aluminum nitride, P replacing N, charge +1, spin 1/2, about C3v symmetry, nucleus: N with 4 Al at 1.85 to 1.91 Å, 3.11 Å from the atom with the most spin, mean of 3 alike
functional: r2SCAN on HSE06 geometries
remark: in a test radical the isotropic part was over 25% off the all-electron value
¹⁴N isotropic hyperfine coupling constant: 8.22 MHz
¹⁴N anisotropic hyperfine constant b (A∥ = a + 2b): 3.81 MHz

quartz (silicon dioxide) (P3$_2$21), diffusion of interstitial Ga, path: the lowest for long-range travel along one line, charge +1
functional: HSE06
remark: not checked against measurements
lowest principal value of the migration dipole tensor, P$_{saddle}$ − ⟨P$_{ground}$⟩ with the ground state averaged over its orientations (positive when it dilates the lattice): -3.2 eV
middle principal value of the elastic dipole difference between the transition state and the orientational average of the ground state, positive for expansion: 0.4 eV
max. principal value of the migration dipole tensor, transition state minus orientational average of the ground state (> 0 for expansion): 2.8 eV

OH-terminated m-HfO$_2$($\bar{1}$11) (terminal OH: 2.3 nm⁻², bridging OH: 2.3 nm⁻²), F atom (in C5HF6O2; bonded to C; one of 6 alike) of reacted hexafluoroacetylacetone (enol) (split into C5HF6O2 (on Hf) and H (on O)), θ = 0.76 nm⁻²
functional: r2SCAN+rVV10
remark: other products may be lower
F–C bond length: 1.34 Å
vertical offset Δz from the highest non-H atom of the pre-adsorption surface: 3.8 Å

a-InGaZnO (In:Ga:Zn = 5:1:6), In atom (bonded to 6 O; 3.80 Å from the defect) at an O vacancy holding one H (charge -1; as H on metal; the missing O was bonded to 1 In, 1 Ga and 1 Zn; nearest metals In at 1.7 Å, In at 2.0 Å, In at 2.3 Å, Zn at 2.3 Å and Zn at 3.7 Å)
functional: r2SCAN
remark: such values missed their lab check, which had only other elements; a learned potential made the glass; the structure isn't a minimum in HSE06; metals trap two of the electrons, and in HSE06 such forms are almost never as stable as charge +1; the sign means little, as η is near 1
¹¹⁵In quadrupolar coupling constant C_Q: 116 MHz
EFG asymmetry parameter η: 0.98

reaction of adsorbed RuCl₂(CO)₃ with adsorbed AlH₂ to form adsorbed RuCl(CO)₃ and AlH₂Cl on Ru(0001)
functional: RPBE//rev-vdW-DF2
remark: the barrier may be too low, as DFT didn't follow the whole path
reaction barrier referenced to the separately adsorbed reactants: 0.21 eV

reaction Ir(Me-amd)* → Ir* + Me-amd* on Si-terminated IrSi(011) (axes b < a < c), Me-amd: N,N'-dimethylacetamidinate
functional: harmonic transition-state theory on RPBE//rev-vdW-DF2
log₁₀ of the forward rate constant k$_f$ (s⁻¹) at 200 °C: 2.2
log₁₀ of the forward rate constant k$_f$ (s⁻¹) at 300 °C: 4.0
log₁₀ of the forward rate constant k$_f$ (s⁻¹) at 400 °C: 5.3
log10 of the reverse rate coefficient in s⁻¹ per surface site at 300 °C, for unit coverages of the reacting species: 6.0

orthorhombic Pca2_1 Hf$_{0.5}$Zr$_{0.5}$O$_2$ with Al and Y on 6.25% and 6.25% of the cation sites and compensating V_O on 3.12% of the O sites, fully relaxed, one Hf$_{14}$Zr$_{14}$Al$_2$Y$_2$O$_{62}$ SQS, uniform shift-across (SA) switching path through Pbcm, O passing through the cation planes
functional: PBEsol
remark: not checked against measurements
ferroelectric switching barrier: 145.5 meV per formula unit
energy of the switched state relative to the initial state, with the dopant sites unchanged: 7.5 meV per formula unit
half of the polarisation reversal 2P_s along the c-axis: 76.4 μC cm⁻²

XeF2 adsorbed on a free monolayer of h-BN, coverage 0.74 per nm², intact
functional: ωB97M-V//r2SCAN+rVV10
remark: not checked against measurements; at best metastable, as a reacted form is lower in r2SCAN+rVV10
adsorption energy E$_{ads}$ (negative = exothermic): -0.29 eV

InGaZnO$_4$ quenched into the amorphous state at 3 K ps⁻¹, In atom (neighbours O at 2.05, 2.14, 2.29 and 2.41 Å; nearest metal Ga at 3.03 Å; 2.38 Å from the defect) with the most spin in its sphere at an O vacancy holding one H (charge 0; as H on metal; the missing O was bonded to 2 In, 1 Ga and 1 Zn; nearest metals In at 1.6 Å, Ga at 2.3 Å, Zn at 2.3 Å, In at 2.4 Å and Ga at 3.4 Å)
functional: HSE06 on r2SCAN geometries
remark: a learned potential made the glass; it may ionize in a larger cell; this form is never the stable one in HSE06
s-channel spin population in the atom's projector augmented-wave sphere: 0.258 electrons
l = 1 projected spin population in the atom's PAW augmentation sphere: 0.105 electrons
d contribution to the atomic spin moment inside the PAW sphere: -0.002 electrons

reaction Al(CH3CH(CH2)CH3)3Cl* + TiCpCl2* → Al(CH3CH(CH2)CH3)2Cl* + Ti(CH3CH(CH2)CH3)CpCl2* on Al-terminated Al3Ti(110)
functional: harmonic transition-state theory on optB88-vdW//rev-vdW-DF2
remark: the same calculation in rev-vdW-DF2 missed its lab check on barriers; further bonds break past the saddle
log10 of the forward rate coefficient in s⁻¹ per surface site at 200 °C, for unit coverages of the reactants: -6.9
log10 of the forward rate coefficient in s⁻¹ per surface site at 300 °C, for unit coverages of the reactants: -3.6
log10 of the forward rate coefficient in s⁻¹ per surface site at 400 °C, for unit coverages of the reactants: -1.4
log10 of the reverse rate coefficient in s⁻¹ per surface site at 300 °C, for unit coverages of the reacting species: 1.9

F-43m SiGe host with aluminum incorporated at 3.7% of the germanium lattice positions (8.7×10²⁰ cm⁻³), ordered alloy phase, periodic dopants in the neutral charge state, undoped r2SCAN lattice vectors, spin-orbit effects omitted
functional: LAK on r2SCAN geometries
remark: not checked against measurements
depth of E$_F$ below the valence-band edge for rigid undoped-host bands with the same hole count: 0.321 eV
g(E$_F$) of the undoped host in the rigid-band model at equal hole concentration: 4.4e+21 per eV per cm³

Si occupying one Mo lattice site in an a-SiO$_2$ stack with Mo(110) top and bottom electrodes and excess O at an areal density of 1.8 nm⁻², electrode termination layer at interface 1, bonded to 6 Mo and 2 O atoms, sheet density 8.9×10¹³/cm²
functional: HSE06
remark: one site in one model; includes another atom's leaving its site; includes a wider rearrangement of the stack; only its sign was checked against measurements
electron barrier shift (positive for an increase in effective work function): 0.00 eV

H-passivated Si(100)-2×1 with each dimer atom bonded to one H, reaction MoCl5 → MoCl5* (in which the surface's Si-Si bond parts), surface cell area 1.18 nm², p = 10 Pa
functional: transition-state theory on r2SCAN+rVV10
remark: this method missed its lab check on sticking probabilities; a spin crossing wasn't calculated; a structure isn't fully relaxed; other bonds change too; with estimated vibrations
log10 of the frequency factor for reaction of the adsorbed molecule in s⁻¹ at 250 °C: 12.3
log10 of the first-order rate constant for reaction of the adsorbed species, in s⁻¹, at 250 °C: 4.5

NCC⁻ formation through loss of neutral CH in DEA to gaseous HC$_3$N, parent molecule: cyanoacetylene
functional: ωB97M-V//ωB97X-D3(BJ)
remark: not checked against measurements
reaction threshold energy from thermochemistry at 0 K: 6.32 eV

gas-phase dissociative electron attachment e⁻ + VO(OiPr) → V(OiPr)⁻ + O
functional: PBE0-D3(BJ)//ωB97X-D3(BJ)
remark: not checked against measurements
reaction threshold energy from thermochemistry at 0 K: 5.61 eV

amorphous In-Ga oxide (In:Ga = 1:1), O atom (bonded to 1 In and 2 Ga; 3.11 Å from the defect) at interstitial H (charge -1; as a hydroxyl; nearest metals Ga at 2.5 Å, In at 2.6 Å, Ga at 2.8 Å, In at 3.2 Å and In at 3.3 Å)
functional: r2SCAN
remark: such values missed their lab check; a learned potential made the glass; metals trap two of the electrons, and in HSE06 such forms are almost never as stable as charge +1
¹⁷O QCC (C_Q): -4.34 MHz
EFG asymmetry parameter η: 0.67

(100) HfF$_4$ surface, reaction Hf(SCH3)* + 3 F* → Hf vacancy + HfF3(SCH3)(g) at a top Hf atom (originally bonded to 6 F), 1.52 nm² slab cell
functional: rev-vdW-DF2//r2SCAN+rVV10
remark: not checked against measurements
desorption energy of the volatile etch product: 3.05 eV

the gas-phase dissociative ionization e⁻ + Et2S → CH3CHSCH2CH3 + H⁺ + 2 e⁻, parent molecule: diethyl sulfide
functional: B2GP-PLYP-D3(BJ)//ωB97X-D3(BJ)
remark: not checked against measurements
reaction threshold energy from thermochemistry at 0 K: 17.39 eV

gas-phase oxidative addition WCp2 + H2 → WH2Cp2
functional: ωB97X-D3(BJ)
ΔS$_r$(T = 298 K, P = 1 bar): -147.9 J/(mol K)
ZPE contribution to the enthalpy of reaction: 24.6 kJ/mol

reactant complex of the gas-phase protolysis Ru(EtCp)(dmpd) + HCOOH → Ru(EtCp)(HCOO) + Hdmpd, singlet; Hdmpd: 2,4-dimethyl-1,3-pentadiene, dmpd: 2,4-dimethylpentadienyl
functional: ωB97X-D3(BJ)
length of the Ru–C bond that is cleaved in the reaction: 2.14 Å
Mayer bond index of the Ru-C bond that the reaction cleaves: 2.97
length of the H–O bond that is cleaved in the reaction: 0.99 Å
Mayer bond index of the H-O bond that the reaction cleaves: 0.85
Ru-O bond distance (bond that forms during the reaction): 3.49 Å
Mayer bond index of the Ru-O bond that the reaction creates: 0.00

rhombohedral molybdenum disulphide, C replacing S, Wyckoff 3a site, 3-fold coordinated by Mo, mean neighbour distance 2.40 Å
functional: DD-RSH-CAM
zero-phonon line (ZPL) for electron capture at q = 0: 0.69 eV
E$_{rel}$ (e⁻ capture at q = 0): 0.18 eV
avg. phonon energy (e⁻ capture at q = 0): 52 meV
lower-bound estimate of the Huang–Rhys parameter S for electron trapping in charge state 0: 3.4
classical barrier for nonradiative electron capture in the 0 charge state: 0.37 eV
PL band maximum ħω_max for radiative capture of a CBM electron in charge state 0: 0.51 eV

CoSi$_2$(110) surface reaction H$_2$O(ad) + O(ad) → 2 OH(ad) (Co/Si termination)
functional: r2SCAN+rVV10//rev-vdW-DF2
remark: the same calculation in rev-vdW-DF2 missed its lab check
reaction barrier referenced to the separately adsorbed reactants: 0.16 eV

gas-phase reaction InMe2(NHEt) → InMe2(NH2) + C2H4
functional: PBE0-D3(BJ)
remark: not checked against measurements
reaction enthalpy at 298 K: 77.9 kJ/mol
reaction entropy change at 298 K, 1 bar: 157 J/(mol K)

step in which adsorbed Si$_2$H$_6$ and adsorbed I react to give adsorbed SiH$_3$SiH$_2$ and adsorbed HI on Cu(111)
functional: harmonic transition-state theory on r2SCAN+rVV10//rev-vdW-DF2
remark: the same calculation in rev-vdW-DF2 missed its lab check on barriers; an adsorbate has partly split; close to its periodic image, so may depend on the cell's size; only an estimate, as no saddle converged
log10 of the forward rate coefficient in s⁻¹ per surface site at 200 °C, for unit coverages of the reactants: -4.7
log10 of the forward rate coefficient in s⁻¹ per surface site at 300 °C, for unit coverages of the reactants: -1.6
log10 of the forward rate coefficient in s⁻¹ per surface site at 400 °C, for unit coverages of the reactants: 0.6